Ba2CaPt7Al2 (R-3m) by PBEsol (remark: doubtful: it relaxed to a cell whose proportions differ from the given one's by over 8%) → DOS within ~0.4 eV of EF 0.381 states/eV per atom
L12 FePd3, Ir_Fe, 1 of 8 replaced by r²SCAN → DOS within ~0.4 eV of EF 0.784 states/eV per atom, spin polarisation of the electronic states near the Fermi level -49.24 %, maximum local spin moment 3.610 μB
Zr4Ti3N7 (P-1), neutral V_Ti (site 2 of 2), supercell of 28 atoms by HSE06 → DOS within ~0.4 eV of EF 0.243 states/eV per atom
Pt7Cu (Fm-3m) by MS1 → DOS within ~0.4 eV of EF 1.144 states/eV per atom
HfTaV2Ge2 (P4mm), Sc_Hf, 1 of 4 replaced by r2SCAN+D3(BJ)-ATM → DOS within ~0.4 eV of EF 0.419 states/eV per atom
CaIr2Sn2 (P4/nmm), neutral Ir_Sn (4-fold site), supercell of 30 atoms by r2SCAN+SOC → DOS within ~0.4 eV of EF 0.493 states/eV per atom
Ti6In2N (P4/mmm), Sn_Ti (14-fold site), 8.33% Sn-doped by r2SCAN+SOC → DOS within ~0.4 eV of EF 1.081 states/eV per atom
CrPt2Pd (P4/mmm), neutral Pt_Cr, supercell of 32 atoms by HSE06 → DOS within ~0.4 eV of EF 0.735 states/eV per atom, spin polarisation of the electronic states near the Fermi level 32.21 %, net spin magnetization integrated over the cell 19.87 μB, maximum local spin moment 3.585 μB
Ta4RhSn (I422) by HSE06 → DOS within ~0.4 eV of EF 0.641 states/eV per atom
ZrNbCAs (P-3m1), neutral V_As, supercell of 32 atoms by HSE06 → DOS within ~0.4 eV of EF 0.250 states/eV per atom
Mg5Si3 (I4/mcm), Pb_Si (5-fold site), 8.33% Pb-doped by LDA → DOS within ~0.4 eV of EF 0.360 states/eV per atom
Ti3Ta3Ge4 (Amm2) by AM05 → DOS within ~0.4 eV of EF 0.403 states/eV per atom
VW4O12 (I4/mmm), neutral V interstitial, 34-atom cell by HSE06 → DOS within ~0.4 eV of EF 0.192 states/eV per atom, spin polarisation of the electronic states near the Fermi level 3.65 %, net spin magnetization integrated over the cell 7.739 μB, maximum local spin moment 2.421 μB
PdZn5 (P-62m), neutral V_Pd, supercell of 36 atoms by PBEsol → DOS within ~0.4 eV of EF 0.258 states/eV per atom
TlCoF6 (R-3) by vdW-DF2 → DOS within ~0.4 eV of EF 0.511 states/eV per atom, spin polarisation of the electronic states near the Fermi level -54.21 %, maximum local spin moment 3.071 μB
BaSr3Zn8Al2Sn6 (Fmm2) by PBEsol (remark: doubtful) → DOS within ~0.4 eV of EF 0.237 states/eV per atom
YbRh2Si2 (I4/mmm), neutral V_Si, supercell of 25 atoms by r²SCAN (remark: doubtful) → DOS within ~0.4 eV of EF 2.537 states/eV per atom
Ag8In2Sn (P-1), neutral V_In, supercell of 33 atoms by PBEsol → DOS within ~0.4 eV of EF 0.284 states/eV per atom
Hf5Ga2N3 (R-3m), neutral V_Hf (site 1 of 3), supercell of 40 atoms by r²SCAN → DOS within ~0.4 eV of EF 0.342 states/eV per atom
Ir2Si (Pnma) by N12-SX → DOS within ~0.4 eV of EF 0.298 states/eV per atom
RuIrO4 (Cmmm), F_O (next to 2 Ir and 1 Ru), 1 of 16 replaced by r2SCAN+D3(BJ)-ATM → DOS within ~0.4 eV of EF 0.460 states/eV per atom
BaNi2SnSb (P4/nmm) by PBEsol → DOS within ~0.4 eV of EF 0.691 states/eV per atom
Sr3Pd2Al9 (Immm), Sn substituting for Al (4-fold site), 3.7% Sn by HISS (remark: doubtful: the cells may differ in a second way, such as a distortion that only some of them made, so their differences needn't come from the stated change) → DOS within ~0.4 eV of EF 0.284 states/eV per atom
BaGa2Ge2 (Cmcm), neutral Ba vacancy, 30-atom cell by r2SCAN+SOC → DOS within ~0.4 eV of EF 0.210 states/eV per atom
Sc4Ge2O (I4/mmm), Sn substituting for Ge, 1 in 10 by r²SCAN → DOS within ~0.4 eV of EF 0.749 states/eV per atom
ordered Hf0.2Ti0.8Te2 (P-3m1), neutral V_Ti (site 1 of 2), supercell of 45 atoms by r2SCAN+D3(BJ)-ATM → DOS within ~0.4 eV of EF 0.481 states/eV per atom
Ba2Ag3Al4Sn (P-4m2), neutral Ag-on-Al antisite (site 2 of 3), 30-atom cell by r2SCAN+SOC → DOS within ~0.4 eV of EF 0.502 states/eV per atom
ordered Sc3In0.5Ga0.5 (P4/mmm), neutral V_Ga, supercell of 32 atoms by PBEsol (remark: doubtful: the average over energy may be far from the value at the Fermi level itself, and can even change the other way) → DOS within ~0.4 eV of EF 1.467 states/eV per atom
TaAu4 (C2/m), Ag_Au (site 2 of 2), 1 of 24 replaced by HSE06 → DOS within ~0.4 eV of EF 0.491 states/eV per atom
LaTi2O6 (I-42m), Sr substituting for La, 1 in 4 by r²SCAN → DOS within ~0.4 eV of EF 0.481 states/eV per atom
TaRu2 (I41/amd) by HSEsol → DOS within ~0.4 eV of EF 0.718 states/eV per atom
SrAgZn2In (C2), Li_Ag, 1 of 5 replaced by r2SCAN+SOC → DOS within ~0.4 eV of EF 0.469 states/eV per atom